- orthorhombic Ta₂TiSi₆ in No. 21: PBEsol E_form -0.63 eV per atom
- tetragonal PdSrO₂ in No. 123: LDA E_form -2.05 eV per atom
- hexagonal MoTaN₂ in No. 174: r2SCAN (remark: doubtful: it includes the strain energy of another functional's geometry) E_form -0.89 eV per atom
- orthorhombic AuInO in No. 67: PBE E_form -0.32 eV per atom
- PbMgSeTe in R3m: PET-MAD-S 1.6 (machine-learned potential) E_form -0.87 eV per atom
- triclinic W₆YP₄Cl₄ in No. 2: PET-MAD-S 1.6 (machine-learned potential) E_form -0.46 eV per atom
- In2Ga3SbAs4 in R3m: PBEsol E_form -0.17 eV per atom
- Zr2WPtSi4 in Pm: PBE E_form -0.54 eV per atom
- monoclinic ordered Ge₀.₂₅Si₀.₇₅C in No. 6: PBEsol E_form 0.68 eV per atom
- Pb3Ge5 in P3m1: PBEsol E_form 0.25 eV per atom
- tetragonal NiMgTe₂ in No. 115: r2SCAN (remark: doubtful: it includes the strain energy of another functional's geometry) E_form -0.40 eV per atom
- HfZrSe2Te2 in Pm: optB88-vdW E_form -1.16 eV per atom
- hexagonal Mn₁₂Sc₂P₇ in No. 174: PBE E_form -0.72 eV per atom
- tetragonal InSbO₄ in No. 115: PBEsol E_form -1.40 eV per atom
- BiTaSe4 in P-6m2: LDA (remark: doubtful: it includes the strain energy of another functional's geometry) E_form -0.32 eV per atom
- monoclinic Ga₂InLuO₆ in No. 8: PBEsol (remark: doubtful) E_form -2.24 eV per atom